| crystal | symmetry | case | functional | remark | result |
|---|---|---|---|---|---|
| low quartz (silicon dioxide) | - | F–P defect pair (FO–PSi), defect charge of -2 | r2SCAN meta-GGA | - | Bader effective charge of an individual O atom at a distance of 5.7 Å from the defect center -1.60 e |
| β-Si3N4(0001) with 6.0 NH2 and 6.0 NH per nm² | - | O atom (in C5HF6O2, which has no bond to the surface; bonded to C; accepting an H bond from N; one of 2 alike) of reacted hexafluoroacetylacetone (enol) (split into C5HF6O2 (with no bond to the surface) and H (on N)), coverage 0.67 per nm² | r2SCAN on r2SCAN+rVV10 geometries | other products may be lower | ground-state q_Bader(O) -1.18 e; final-state partial charge on O from Bader analysis, including the charge of the core hole -0.71 e; screening electrons gained by the adsorbate with the core hole (Bader count, which overstates charge transfer) 0.08; CLS_max − CLS_min for O 1s over like atoms (initial state) 0.07 eV |
| hydroxylated monoclinic ZrO2(-111), with 4.5 bridging OH per nm² | - | surface O atom (bonded to 3 Zr, and to Zr of the adsorbate; 0.8 Å below the adsorbate-free surface's top heavy atom) beside the adsorbed product of the step O-H* + ZrCp(NMe2)3 → O-Zr(C5H5)(NMe2)2* + HNMe2, coverage 0.75 per nm² | r2SCAN on r2SCAN+rVV10 geometries | the product may have lower forms | ground-state q_Bader(O) -1.36 e; final-state partial charge on O from Bader analysis, including the charge of the core hole -0.84 e |
| HZO (HfZrO4) | #7 | Ti replacing Hf (TiHf), 0 charge state, polar o-phase, Hf and Zr ordered on alternate (001) planes | r2SCAN meta-GGA | - | Bader effective charge of an individual O atom at a distance of 1.9 Å from the defect center -1.24 e; O Bader charge (mean of 2 atoms, 2.0 Å from defect centre) -1.27 e; O Bader charge (mean of 2 atoms, 2.1 Å from defect centre) -1.31 e; Bader effective charge of an individual O atom at a distance of 2.2 Å from the defect center -1.31 e; Bader effective charge of an individual O atom at a distance of 2.4 Å from the defect center -1.31 e; Bader effective charge of an individual O atom at a distance of 3.3 Å from the defect center -1.31 e |
| clean amorphous InGaZnO4 | - | surface O atom (bonded to Ga, and to Si of the adsorbate; 0.4 Å above the adsorbate-free surface's top heavy atom) beside reacted SiH3(NMe2) (split into C2H8NSi (on O and Zn) and H (on Ga)), surface concentration Γ = 0.86 nm⁻² | r2SCAN on r2SCAN+rVV10 geometries | one small patch, and a learned potential made the glass; other products may be lower | ground-state q_Bader(O) -1.50 e; final-state partial charge on O from Bader analysis, including the charge of the core hole -0.84 e |
| α-aluminum oxide | #167 | Si–Si defect pair (SiAl–SiAl), defect charge of -2 | r2SCAN meta-GGA | leaves out electrons in basins with no nucleus | O Bader charge (mean of 3 atoms, 1.8 Å from defect centre) -1.66 e; O Bader charge (mean of 3 atoms, 2.4 Å from defect centre) -1.69 e; Bader effective charge of an individual Al atom at a distance of 3.2 Å from the defect center 2.51 e; O Bader charge (mean of 3 atoms, 3.4 Å from defect centre) -1.64 e; O Bader charge (mean of 3 atoms, 4.2 Å from defect centre) -1.69 e; Bader effective charge of an individual Al atom at a distance of 4.2 Å from the defect center 2.47 e |
| pristine iridium (111) substrate | - | O atom (bonded to Mo, and to Ir of the surface) of intact adsorbed MoO2Cl2, surface concentration Γ = 0.98 nm⁻² | r2SCAN on r2SCAN+rVV10 geometries | partly dissociated, with a bond stretched by over 18%; at best metastable, as a reacted form is lower | ground-state q_Bader(O) -0.86 e; final-state partial charge on O from Bader analysis, including the charge of the core hole -0.64 e; screening electrons gained by the adsorbate with the core hole (Bader count, which overstates charge transfer) 0.83 |
| Ru(0001)-(1×1)-H with H in all fcc hollows | - | O atom (in CH3O; bonded to C, and to 3 Ru of the surface) of reacted HCHO (turned into CH3O (with H from the slab, on Ru)), surface concentration Γ = 0.99 nm⁻² | r2SCAN on r2SCAN+rVV10 geometries | other products may be lower | ground-state q_Bader(O) -1.05 e; final-state partial charge on O from Bader analysis, including the charge of the core hole -0.70 e; screening electrons gained by the adsorbate with the core hole (Bader count, which overstates charge transfer) 0.56 |
| wurtzite zinc(II) oxide | #186 | Al replacing Zn (AlZn), charge +1, atom: O with 1 Al at 1.79 Å and 3 Zn at 2.05 to 2.06 Å, 1.8 Å from the defect | r2SCAN meta-GGA | - | O Bader charge q (ground state) -1.44 e; Δq_Bader(O) relative to the pristine bulk -0.17 e |
| amorphous HfO2 with 6.7 OH per nm² | - | O atom (bonded to C and Al, and to Hf of the surface) of intact adsorbed AlMe2(OiPr), coverage 0.84 per nm² | r2SCAN on r2SCAN+rVV10 geometries | one small patch, and a learned potential made the glass | ground-state q_Bader(O) -1.37 e; final-state partial charge on O from Bader analysis, including the charge of the core hole -0.80 e; screening electrons gained by the adsorbate with the core hole (Bader count, which overstates charge transfer) 0.17 |
| c-indium(III) oxide | - | Ge replacing In (GeIn), q = +1, In site (6 × O, 2.18 Å) | r2SCAN meta-GGA | - | O Bader charge (mean of 6 atoms, 2.0 Å from defect centre) -1.29 e; In Bader charge (mean of 6 atoms, 3.3 Å from defect centre) 1.93 e; In Bader charge (mean of 3 atoms, 3.8 Å from defect centre) 1.94 e; O Bader charge (mean of 2 atoms, 4.1 Å from defect centre) -1.28 e |
| hafnium orthosilicate (HfSiO4) | #141 | H–H defect pair (H_{i}–H_{i}), charge 0, atom: O with 1 Si at 1.63 Å and 2 Hf at 2.14 to 2.24 Å, 2.2 Å from the defect | r2SCAN meta-GGA | - | O Bader charge q (ground state) -1.48 e; Δq_Bader(O) relative to the pristine bulk 0.00 e |
| TiN(111) covered by 2/3 ML O + 1/3 ML OH, both on the N sites that continue the bulk lattice | - | surface O atom (bonded to 3 Ti, and to Ti of the adsorbate; 0.1 Å above the adsorbate-free surface's top heavy atom) beside intact adsorbed TiCl4, surface concentration Γ = 1.08 nm⁻² | r2SCAN on r2SCAN+rVV10 geometries | an idealized termination | ground-state q_Bader(O) -1.29 e; final-state partial charge on O from Bader analysis, including the charge of the core hole -0.83 e |
| bare h-La2O3(0001) | - | surface O atom (bonded to H and 3 La; 0.4 Å above the adsorbate-free surface's top heavy atom) beside reacted acetic acid (split into C2H3O2 (on La) and H (on O)), surface concentration Γ = 0.83 nm⁻² | r2SCAN on r2SCAN+rVV10 geometries | other products may be lower; a little less sure, as it converged slowly | final-state partial charge on O from Bader analysis, including the charge of the core hole -0.84 e |
| rutile (titania) | - | vacancy–H defect pair (v_{Ti}–H_{i}), charge -3, atom: O with 1 H at 0.98 Å and 2 Ti at 1.97 to 2.01 Å, 1.0 Å from the defect | r2SCAN meta-GGA | - | O Bader charge q (ground state) -1.27 e; Δq_Bader(O) relative to the pristine bulk -0.10 e |
| zirconium orthosilicate (ZrSiO4) | #141 | H–H defect pair (H_{i}–H_{i}), defect charge of 0 | r2SCAN meta-GGA | - | O Bader charge (mean of 2 atoms, 2.1 Å from defect centre) -1.49 e; O Bader charge (mean of 2 atoms, 2.2 Å from defect centre) -1.48 e; Bader effective charge of an individual Zr atom at a distance of 2.2 Å from the defect center 2.74 e; O Bader charge (mean of 2 atoms, 2.5 Å from defect centre) -1.48 e; Bader effective charge of an individual Si atom at a distance of 2.5 Å from the defect center 3.18 e; Zr Bader charge (mean of 2 atoms, 2.8 Å from defect centre) 2.74 e |
| Si(100)-(2×1) with every dimer capped by one NH2 and one H, the NH2 groups aligned on one side of the row | - | O atom (in C2H4O2; bonded to H and C) of reacted acetic acid (inserted into a surface Si-Si bond), surface concentration Γ = 0.85 nm⁻² | r2SCAN on r2SCAN+rVV10 geometries | other products may be lower | ground-state q_Bader(O) -1.19 e; final-state partial charge on O from Bader analysis, including the charge of the core hole -0.80 e; screening electrons gained by the adsorbate with the core hole (Bader count, which overstates charge transfer) 0.25 |
| rutile SnO2 | P42/mnm | In on Sn's site next to Nb on Sn's site, charge 0, atom: O with 1 Nb at 1.91 Å, 1 Sn at 2.08 Å and 1 In at 2.25 Å, 1.9 Å from the defect | r2SCAN meta-GGA | - | O Bader charge q (ground state) -1.21 e; Δq_Bader(O) relative to the pristine bulk 0.08 e |
| rhombohedral LaAlO3 | R-3c | vacancy of Al next to a vacancy of O, charge -1 | r2SCAN meta-GGA | - | Bader effective charge of an individual O atom at a distance of 3.3 Å from the defect center -1.57 e; La Bader charge (mean of 2 atoms, 3.7 Å from defect centre) 2.14 e; Bader effective charge of an individual Al atom at a distance of 3.9 Å from the defect center 2.51 e; Bader effective charge of an individual Al atom at a distance of 4.0 Å from the defect center 2.51 e; Bader effective charge of an individual Al atom at a distance of 4.8 Å from the defect center 2.51 e |
| orthorhombic Hf0.5Zr0.5O2 slab between the (111) surfaces of two TiN electrodes | - | O atom (bonded to 2 Zr at 2.13 to 2.20 Å and 2 Hf at 2.15 to 2.23 Å; 3.6 Å into the orthorhombic Hf0.5Zr0.5O2 from the electrode's outer plane that the polarization points towards) in a stack | r2SCAN meta-GGA | one small model of the interface; the stack's own moments are left out | q_Bader(O) in the ground state -1.39 e |
| alpha-quartz germania | #152 | missing Ge atom (VGe), charge 0, atom: O with 2 Ge at 1.72 to 1.73 Å, 2.5 Å from the defect | r2SCAN meta-GGA | - | O Bader charge q (ground state) -1.28 e; Δq_Bader(O) relative to the pristine bulk -0.02 e |